Simulation summary

tetragonal Al₄FeTi₃ (P4/mmm, no. 123) | PBEsol | density of states within about 0.2 eV of the Fermi energy: 0.957 states/eV per atom | G_H: 78.78 GPa | Hill-averaged Young's modulus: 196.9 GPa | single-crystal elastic constant C11: 221.7 GPa | single-crystal elastic constant C12: 78.20 GPa | single-crystal elastic constant C13: 104.6 GPa
orthorhombic SnGe₅Pb₂ (Cmm2, no. 35) | PBEsol | density of states within about 0.2 eV of the Fermi energy: 0.148 states/eV per atom | G_H: 23.19 GPa | Hill-averaged Young's modulus: 59.96 GPa | Poisson's ratio (Hill): 0.293 | polycrystalline longitudinal sound velocity: 3.484 km/s | transverse wave speed c_T in a polycrystalline solid: 1.886 km/s
tetragonal PtNb₂ (I4/mcm, no. 140), +1.6% biaxial strain in the (001) plane, other dimensions held | r2SCAN | density of states within about 0.2 eV of the Fermi energy: 0.865 states/eV per atom | strain energy: 14.15 meV/atom | mean in-plane stress σ_∥ (positive = tensile): 7.757 GPa
IrNiCu2Al4 (Pmmm) | HISS | density of states within about 0.2 eV of the Fermi energy: 0.240 states/eV per atom
tetragonal AgPd₃ (I4/mmm, no. 139) | PBEsol | density of states within about 0.2 eV of the Fermi energy: 1.396 states/eV per atom | average band velocity magnitude at E_F: 2.385 10⁵ m/s | direction-averaged Drude plasma frequency: 4.993 eV | ħω_p,ab: 5.343 eV | ρ_0λ averaged over transport directions: 7.721 10⁻¹⁶ Ω m² | bulk resistivity × MFP, basal plane: 7.271 10⁻¹⁶ Ω m²
tetragonal Zn₆NbTi (P4/mmm, no. 123) | GAM | density of states within about 0.2 eV of the Fermi energy: 0.592 states/eV per atom
trigonal Al₃InN₂P₂ (P3m1, no. 156) | MS2 | density of states within about 0.2 eV of the Fermi energy: 0.083 states/eV per atom
orthorhombic Mo₂Ta (Cmmm, no. 65) | LDA | density of states within about 0.2 eV of the Fermi energy: 0.507 states/eV per atom
CuSe (Pmmn), on the lattice of CuTe | HSE12s | density of states within about 0.2 eV of the Fermi energy: 0.453 states/eV per atom
PtCu3 (Pm-3m), +2% uniaxial strain along [110] | BLYP | density of states within about 0.2 eV of the Fermi energy: 0.419 states/eV per atom | average band velocity magnitude at E_F: 6.250 10⁵ m/s | strain energy: 1.619 meV/atom | σ (uniaxial, tension positive): 1.975 GPa
body-centered cubic potassium, +2% biaxial strain in the (001) plane | HSE06 | density of states within about 0.2 eV of the Fermi energy: 0.659 states/eV per atom | average band velocity magnitude at E_F: 9.608 10⁵ m/s
tetragonal Au₄Ti (I4/m, no. 87) | PBEsol+SOC | density of states within about 0.2 eV of the Fermi energy: 0.676 states/eV per atom